Task: estimate the HISS result for the (10-10) surface of InSbTe2 in R-3m (6.4 Å film).
Answer: calculated band-gap energy 0.47 eV

Q: What does mBEEF give for a (110) slab of Ag$_2$In$_2$GeO$_6$ in #12 (film 9.4 angstroms in thickness)?
A: The calculated band-gap energy is 0.91 eV.

Q: What does DFT-HSE06 give for the (001) surface of VIr2Al8 in Immm (5.5 Å film)?
A: The calculated band-gap energy is 0.00 eV.

Q: What does DFT-PBEsol give for a (110) slab of Co$_4$ZnAl$_5$ in #123 (film 6.0 angstroms in thickness)?
A: The calculated band-gap energy is 0.00 eV.